First-principles data

With DFT (r2SCAN), we obtain for Ga3BP4 in P-4m2 (+1.5% biaxial strain in the (001) plane) (remark: without LO-TO splitting) a top zone-centre optical mode of 634 1/cm. Calculations on C1 Mg1 N2 in R-3m, #166 ((0001)-plane biaxial strain: +0.75%) with SevenNet-0 (machine-learned potential) yield a strain-induced change in total energy of 0.498 meV atom⁻¹ and a ⟨σ∥⟩ (tension positive) of 0.947 GPa. With hybrid DFT (HSE06), we obtain for Cs1 In1 Mo2 O8 in P-3m1, #164 (remark: without LO-TO splitting) a top zone-centre optical mode of 1012 1/cm. With DFT-LDA, we obtain for Mg2 Pt2 Y1 in I4/mmm, #139 a density of states within about 0.2 eV of the Fermi energy of 0.476 states/eV per atom. With PET-OMat-S (machine-learned potential), we obtain for NaAcTe2 in R-3m a volume per atom of 37.4 Å³/atom. With DFT (r2SCAN), we obtain for C2 Hf1 N2 Ti3 in I4/mmm, #139 a ΔEf of -1.49 eV per atom. Calculations on CdTiSeO6 in P312 with B3LYP yield a volume per atom of 11.9 Å³/atom. With r2SCAN+SOC, we obtain for Al5 As3 In2 P4 in R3m, #160 a ΔEf of -0.57 eV per atom. Calculations on BaLaGa4 in P6/mmm with DFT (PBEsol) yield a second-order elastic constant C33 of 84.87 GPa, a second-order elastic constant C44 of 34.97 GPa, an unscreened plasma energy averaged over polarisation directions of 2.599 eV, an in-plane Drude plasma frequency of 3.145 eV, a c-axis unscreened plasma energy of 0.696 eV and a direction-averaged ρλ of 30.88 10⁻¹⁶ Ω m². With DFT (PBEsol), we obtain for Au1 F6 La1 in Fm-3m, #225 (remark: doubtful) a mass density of 4.389 g/cm³. With DFT (r2SCAN), we obtain for In1 Ti1 in Pmma, #51 a density of states within about 0.4 eV of the Fermi energy of 0.985 states/eV per atom, an unscreened plasma energy averaged over polarisation directions of 3.538 eV and a direction-averaged ρλ of 13.13 10⁻¹⁶ Ω m². Calculations on YLa2Ga3 in P4/mmm with hybrid DFT (HSE06) yield a ΔEf of -0.65 eV per atom. With HISS, we obtain for B4 Nb3 in Immm, #71 ((100)-plane biaxial strain: -2.4%) a theoretical energy gap of 0.00 eV. As measured, unstrained B4 Nb3 (Immm) has a band gap of 0 eV (metallic, no gap). Calculations on H2 Se1 Si1 in Cm, #8 (fixed SiSH2 cell) with rVV10 yield a theoretical energy gap of 1.39 eV. With DFT (PBEsol), we obtain for Hf4 Pt1 Zn1 in Cmmm, #65 a Debye characteristic temperature from elastic data of 241.5 K. Calculations on Cd4 Pb2 S1 Se5 in P3m1, #156 (fixed Cd4Hg2SSe5 cell) with PBE0+SOC yield a theoretical Eg^dir of 2.294 eV. Calculations on Cu1 Ni1 Sc1 in Imma, #74 with DFT (PBEsol) yield a volume per atom of 13.8 Å³/atom. Calculations on In7 Zn2 in P-31m, #162 with DFT (PBEsol) (remark: without LO-TO splitting) yield a top zone-centre optical mode of 136 1/cm. Calculations on InAl3N4 in P3m1 (+1% uniaxial strain along [0001]) with DFT (r2SCAN) yield a strain averaged over the two transverse directions of -0.217 %. With hybrid DFT (HSE06), we obtain for Cd1 Hg1 Se3 Te1 Zn2 in Cm, #8 a maximum phonon frequency at Γ (simulation cell) of 205.6 1/cm and an energy of mixing ΔE_mix (reference states: CdHgZn2Te4 and CdHgZn2Se4, both in space group Cm) of 2.626 meV atom⁻¹. With r2SCANh, we obtain for NaCaLuH6 in P-6 (-0.5% biaxial strain in the (0001) plane) a theoretical energy gap of 4.26 eV. With DFT (PBEsol), we obtain for Al1 B2 Ga1 N4 in Pm, #6 a static k value of 10.4. With r2SCAN-L, we obtain for Cu2 Pd2 Zn1 in I4/mmm, #139 a ΔEf of -0.29 eV per atom. Calculations on Ba2 F2 S1 in P-3m1, #164 with AM05 (remark: doubtful) yield an orientationally averaged effective hole mass (harmonic average) of 2.302 m0.